r2SCAN+rVV10 gives t-phase HfO2 (P42/nmc) with 6.25% Lu (cation-site basis) and 1.56% compensating O vacancies (O-site basis) (relaxed lattice parameters and positions (zero stress), one Hf30Lu2O63 SQS, no configurational averaging) a Lu effective coordination number of 7.6, a mean interatomic distance from Lu to its bonded neighbors of 2.281 Å, a Hf effective coordination number of 6.7, a mean interatomic distance from Hf to its bonded neighbors of 2.142 Å, an O effective coordination number of 3.4 and a mean interatomic distance from O to its bonded neighbors of 2.149 Å.
r2SCAN+rVV10 gives monoclinic (P21/c) ZrO2 with Lu on 12.5% of the cation sites and Nb on 12.5% of the cation sites (stress-free, one quasi-random Zr24Lu4Nb4O64 cell) a Lu effective coordination number of 6.7, a mean interatomic distance from Lu to its bonded neighbors of 2.217 Å, a Zr effective coordination number of 6.7, a mean interatomic distance from Zr to its bonded neighbors of 2.141 Å, a Nb effective coordination number of 6.4 and a mean interatomic distance from Nb to its bonded neighbors of 2.042 Å.
r2SCAN+rVV10 gives t-phase ZrO2 (P42/nmc) with 12.5% Lu (cation-site basis) and 3.12% compensating O vacancies (O-site basis) (relaxed lattice parameters and positions (zero stress), one Zr28Lu4O62 SQS, no configurational averaging) a Lu effective coordination number of 7.7, a mean interatomic distance from Lu to its bonded neighbors of 2.291 Å, a Zr effective coordination number of 6.8, a mean interatomic distance from Zr to its bonded neighbors of 2.158 Å, an O effective coordination number of 3.5 and a mean interatomic distance from O to its bonded neighbors of 2.172 Å.
r2SCAN+rVV10 predicts that monoclinic (P21/c) ZrO2 with Lu on 18.8% of the cation sites and compensating vacancies on 4.69% of the O sites (stress-free, one quasi-random Zr26Lu6O61 cell) (remark: the monoclinic phase is strongly distorted) has a Lu effective coordination number of 6.3, a mean interatomic distance from Lu to its bonded neighbors of 2.221 Å, a Zr effective coordination number of 6.4, a mean interatomic distance from Zr to its bonded neighbors of 2.133 Å, an O effective coordination number of 3.4 and a mean interatomic distance from O to its bonded neighbors of 2.149 Å.